First-principles data

PBEsol ΔSCF on HSE06 geometries gives a Ge atom (bonded to 1 Si at 2.41 Å and 2 Ge at 2.46 to 2.52 Å; 2.1 Å from the defect's centre; 6.2 Å into the Si0.5Ge0.5 from the interface) at a Si vacancy (charge -1; spin moment 1 μB; 4.9 Å into the Si0.5Ge0.5 from the interface) in a stack of Si0.5Ge0.5 biaxially strained to match the underlying Si(001) substrate (remark: atoms' shifts narrowly missed their lab check; one small model of the interface) an initial-state contribution to the Ge 2p core-level shift relative to the mean line position inside defect-free Si0.5Ge0.5 of -0.47 eV and a core-hole relaxation part of the Ge 2p chemical shift with respect to the mean line inside the defect-free Si0.5Ge0.5 of -0.20 eV.